With PBEsol, we obtain for a sheet of Ti2WSe3Te3 an electronic density of states near the Fermi level (within about 0.4 eV) of 0.722 states/eV per atom and an average in-plane Young's modulus Y2D of 59.15 N/m. With PBE+U, we obtain for the (0001) surface of Li2MnO2 [P-3m1] (5.2 Å film) a total magnetic moment per atom of 1.00 μB/atom.